Simulation summary

| Crystal | Symmetry | Method | ΔH_f [eV atom⁻¹] |
|---|---|---|---|
| InAlS3 | P61, no. 169 | r2SCAN+rVV10 | -1.0 |
| BaZrCl6 | R-3, no. 148 | r2SCAN+rVV10 | -2.5 |
| RbAuP | Cmce, no. 64 | r2SCAN+rVV10 | -0.5 |
| Rb2BiH | Pnma, no. 62 | r2SCAN meta-GGA | -0.3 |